Computed values

Q: What does r2SCAN+rVV10 give for VIn2AsSe6 [P2_1/m]?
A: The formation energy is -0.6 eV per atom.

Q: What does r2SCAN+U give for Cd2CuO3 [P2_1/c]?
A: The formation energy is -1.1 eV per atom.